Computed values

DFT (PBEsol) gives AgAuCo6In4 (space group P3m1) an E_f of 0.23 eV per atom.